Simulation summary

GGA-PBEsol run on TaVGe₂Si₂ (Amm2, No. 38) finished: aggregate compressional wave velocity VP = 6.401 km s⁻¹, isotropic aggregate VS = 3.942 km s⁻¹, Debye temperature from elastic constants = 532.8 K
rVV10 run on ZrTiSe₂Te₂ (P3m1, No. 156) finished: min. optical phonon freq. at Γ (imag. as negative) = 24.67 cm⁻¹
BEEF-vdW run on D1a MoNi₄ finished: formation enthalpy = -0.07 eV/atom
HSE run on AlB5N6 (P3m1), at 2.5 GPa finished: computed direct band gap = 6.396 eV
HSE run on Si₅C (P6̄m2, No. 187), uniaxial [11̄00] strain of -2% finished: density of states N(E) averaged over approximately EF ± 0.4 eV = 0.066 states/eV per atom, energy relative to the unstrained structure = 3.920 meV/atom, σ (uniaxial, tension positive) = -3.686 GPa
r²SCAN run on MgAg2GeSe4 (I-42m) (remark: without LO-TO splitting) finished: top zone-centre optical mode = 287 cm⁻¹
GGA-PBEsol run on CaGa₃Ge (Cm, No. 8) finished: min. optical phonon freq. at Γ (imag. as negative) = 59.00 cm⁻¹, EPC constant λ = 0.701, mean free path of electrons at 300 K = 5.526 nm
HSE run on TaPt₂ (Cmcm, No. 63) finished: min. optical phonon freq. at Γ (imag. as negative) = 49.58 cm⁻¹
r²SCAN+D4 run on BaSrSe2O6 (R-3) finished: average volume per atom = 17.7 Å³ per atom
r²SCAN run on HgBe₂SSe₂ (P3m1, No. 156) (remark: without LO-TO splitting) finished: top zone-centre optical mode = 599 cm⁻¹
DFT-LDA run on Ti₃MgC (Pm3̄m, No. 221) finished: formation enthalpy = -0.36 eV/atom
PBEsol+D3(BJ) run on Mg₃PI₃ (Pm, No. 6) (remark: doubtful: it includes the strain energy of another functional's geometry) finished: formation enthalpy = -1.01 eV/atom
r²SCAN run on SrMgZn₂ (R3̄m, No. 166) finished: formation enthalpy = -0.17 eV/atom
GGA-PBEsol run on NaScAg₂Cl₆ (R3, No. 146), (0001) plane strained biaxially by +1.5%, remaining dimensions unchanged (remark: without LO-TO splitting) finished: top zone-centre optical mode = 276 cm⁻¹
DD-r²SCANH run on RbGaBr₃ (C2/m, No. 12) finished: computed direct band gap = 5.741 eV
r²SCAN+D3(BJ) run on CuSnO₃ (Pmma, No. 51) finished: density of states N(E) averaged over approximately EF ± 0.4 eV = 0.219 states/eV per atom, spin polarization near the Fermi level = -93.58 %, maximum atom-resolved spin moment = 0.697 μB
r²SCAN run on ScTaB4 (Immm) finished: formation enthalpy = -0.95 eV/atom
r²SCAN run on La₄Zn₄As₃P (Imm2, No. 44) finished: mean nearest-neighbour (NN) distance of phosphorus for a coordination number of 3 = 2.371 angstrom
AM05 run on Mn2InB2 (Cmmm) (remark: doubtful: it includes the strain energy of another functional's geometry) finished: formation enthalpy = -0.26 eV/atom
GGA-PBEsol run on YNi3Mn2 (P6/mmm) (remark: without LO-TO splitting) finished: top zone-centre optical mode = 312 cm⁻¹
GW (G0W0@r²SCAN) run on CdHg₂Zn₂Se₅ (I4̄m2, No. 119), with the lattice vectors of MgHg₂Zn₂Se₅ finished: computed band gap Eg = 0.89 eV
DFT-LDA run on NaCl-type ZrP finished: density of states N(E) averaged over approximately EF ± 0.2 eV = 0.452 states/eV per atom, average vF = 7.881 10⁵ m/s, isotropically averaged Drude plasma energy = 6.614 eV, ρ0λ averaged over transport directions = 9.445 10⁻¹⁶ Ω m²
DFT-LDA run on BaCa₂MgO (P4/mmm, No. 123), with the lattice vectors of BaSr₂MgO (remark: without LO-TO splitting) finished: top zone-centre optical mode = 223 cm⁻¹
GGA-PBEsol run on Eu₄SeTe₃ (R3̄m, No. 166) (remark: doubtful: the average over energy may be far from the value at the Fermi level itself, and can even change the other way) finished: density of states N(E) averaged over approximately EF ± 0.2 eV = 1.798 states/eV per atom
optB88-vdW run on PbHg₂ZnTe₂S₂ (Pmm2, No. 25) (remark: doubtful: the cell and its end members may not have kept one structure) finished: mixing energy relative to PbHg₂ZnTe₄ and PbHg₂ZnS₄ in the Pmm2 structure = 60.16 meV/atom
OFR2 run on WMo3Se4Te4 (P3m1), +1.12% shear strain between [1-100] and [11-20] finished: computed direct band gap = 0.504 eV
r²SCAN run on Fe₂RuCd₃ (P4/mmm, No. 123) finished: computed band gap Eg = 0.00 eV
r²SCAN run on ZrTa2Si2 (P4/mbm) finished: density of states N(E) averaged over approximately EF ± 0.2 eV = 0.208 states/eV per atom
HSE run on Co7Au (Fm-3m) finished: computed band gap Eg = 0.00 eV
vdW-DF3-opt1 run on InGa₃PSb₃ (Pmm2, No. 25) finished: average volume per atom = 27.8 Å³ per atom
r²SCAN run on Ca₆SeS₅ (P6̄2m, No. 189) finished: reciprocal of the direction-averaged inverse hole effective mass = 0.513 m₀
evGW@r²SCAN run on AuCoS2 (R-3m) finished: computed band gap Eg = 1.54 eV